Calculations on Ti5WMn4 (space group P4/mmm) with DFT-PBEsol yield a min. optical phonon freq. at Γ (imag. as negative) of 45.80 1/cm.
With DFT-r2SCAN, we obtain for V2PdNi3 (space group P4/mmm) a min. optical phonon freq. at Γ (imag. as negative) of 93.45 1/cm.
With DFT-PBEsol, we obtain for RuAgF6 (space group P-31c) a min. optical phonon freq. at Γ (imag. as negative) of 48.27 1/cm.
Calculations on Au2SbSe (space group R-3m, No. 166) with PET-MAD-S 1.6 (machine-learned potential) yield a min. optical phonon freq. at Γ (imag. as negative) of -56.99 1/cm.